DFT results

Compound & Case & Functional & Remark & Result \\
\hline
pristine p(2×2)-reconstructed Ge(100) with buckled dimers & Si atom (bonded to N and 3 C; one of 2 alike) of intact adsorbed SiMe3(NHSiMe3), coverage = 0.78/nm2 & PBEsol ΔSCF on r2SCAN+rVV10 geometries & not checked against measurements & Si 2p3/2 core-level binding energy shift relative to Si bonded to N and 3 C in SiMe3(NHSiMe3) vapor 0.14 eV \\
pristine Cu(100) & Si atom (in Cl2HSi; bonded to H and 2 Cl, and to 4 Cu of the surface) of reacted SiHCl3 (split into Cl2HSi (on Cu) and Cl (on Cu)), coverage = 0.99/nm2 & r2SCAN ΔSCF on r2SCAN+rVV10 geometries & not checked against measurements; other products may be lower & work-function-corrected Si 2p3/2 binding-energy shift (φ of the adsorbate-free surface added) relative to Si coordinated by H and 3 Cl in the free SiHCl$_{3}$ molecule -3.95 eV; initial-state part of the Si 2p3/2 shift (relative to Si bonded to H and 3 Cl in gaseous SiHCl3, after adding the adsorbate-free surface's work function) -0.68 eV; final-state (screening) part of the Si 2p3/2 shift (relative to Si bonded to H and 3 Cl in gaseous SiHCl3, after adding the adsorbate-free surface's work function) -3.27 eV \\